Computed values

compound	symmetry	theory	result	expt.
rhombohedral Na2Ca(CO3)2	R-3	r²SCAN, of the electrons alone, at long wavelengths	refractive index (RI) 1.555; birefringence Δn 0.141	Na2Ca(CO3)2 (phase not stated): refractive index 1.504 (at 589 nm, least principal value)
tetragonal CaYSi4	I-4m2	r²SCAN with the coupling to phonons	electronic specific heat coefficient γ calculated with r2SCAN 7.26 mJ/(mol K²)	-
rhombohedral InTiO3I	R-3	DFT (r2SCAN)	crystallographic density D_x 3.95 g/cm3; ΔE vs. competing phases 46 meV/atom; cohesive energy E_c 5.08 eV per atom	-
hexagonal Yb2ReOs3	P6_3/mmc	DFT (r2SCAN)	formation energy from the elements -0.21 eV per atom	-
monoclinic Te3O8	C2	r²SCAN, of the electrons alone	birefringence Δn 0.195; refractive index (RI) 2.077	-
orthorhombic SnCl2·H2O	Pnma	DFT (r2SCAN)	formation energy from the elements -1.07 eV per atom	-
trigonal Cd2OBr2	P3m1	hybrid DFT (HSE06)	calculated E_g (direct) 1.71 eV	-
Cs2LiSbS4	I-42m	G0W0 from r²SCAN	min. E_g^dir (G0W0, r2SCAN start) 4.28 eV; G₀W₀/r²SCAN gap difference E_g(direct) − E_g(fundamental) 0.00 eV	-